Computed values

ScOBr (Pmmn), sheet, 1 layer | r2SCAN+D3(BJ)-ATM | hole effective mass (harmonic mean over directions) 1.118 m_e
InRhBr₆ (C2), 2D sheet, 2-layer slab | HSE06+D3 (remark: doubtful) | hole effective mass (harmonic mean over directions) 3.892 m_e
YTaIr₂Sb₂ (Pmn2₁) | DFT (r2SCAN) | hole effective mass (harmonic mean over directions) 0.473 m_e
Ba₄H₄Se₄I₃Br (Cm) | PBEsol+D3(BJ) | hole effective mass (harmonic mean over directions) 2.157 m_e
CdPSe₂S (C2/m), 2D sheet, 2-layer slab | LDA+SOC | hole effective mass (harmonic mean over directions) 0.546 m_e
BeZn4S3Te2 (R3m) | DFT-PBEsol | hole effective mass (harmonic mean over directions) 0.271 m_e | Voigt–Reuss–Hill shear modulus 29.52 GPa | Hill-averaged Young's modulus 76.91 GPa | elastic modulus C11 105.3 GPa | elastic modulus C12 44.83 GPa
Na₂TaNbO₆ (R3) | DFT (LDA) (remark: doubtful) | hole effective mass (harmonic mean over directions) 5.065 m_e
Ga₄Al₂In₂Te₃SeS₄ (Cm) | rev-vdW-DF2 | hole effective mass (harmonic mean over directions) 0.273 m_e | energy relative to the composition-weighted average of Ga₂AlInSe₂S₂ and Ga₂AlInTe₂S₂ in their P3m1 forms 2.749 meV atom⁻¹
Mg₅S₃Se₂ (Immm) | hybrid DFT (HSE06) | hole effective mass (harmonic mean over directions) 0.553 m_e
CaCdC4N4S4 (C2) | PBEsol+D3(BJ) | hole effective mass (harmonic mean over directions) 1.956 m_e
BaSrTe₂ (R3m) | DFT (LDA) | hole effective mass (harmonic mean over directions) 0.341 m_e
K₂CdGeO₄ (I4̄) | DFT (LDA) (remark: doubtful) | hole effective mass (harmonic mean over directions) 4.544 m_e
Zn₂GaNO₂ (Cmc2₁) | DFT-PBEsol | hole effective mass (harmonic mean over directions) 0.562 m_e | Voigt–Reuss–Hill shear modulus 57.37 GPa | Hill-averaged Young's modulus 153.1 GPa | ν_VRH 0.335 | speed of sound (longitudinal, polycrystalline) 6.285 km/s
MgSn₃O₄ (I4mm), 2D sheet, 1L | DFT (r2SCAN) (remark: doubtful: differences from other cells or methods may come from unequal k-meshes, smearings or other settings) | hole effective mass (harmonic mean over directions) 2.663 m_e
magnesium thioaluminate (MgAl₂S₄) (I4̄2m) | DFT (LDA) | hole effective mass (harmonic mean over directions) 1.057 m_e
BaCuO₄ (P1̄) | GAM (remark: doubtful) | hole effective mass (harmonic mean over directions) 2.682 m_e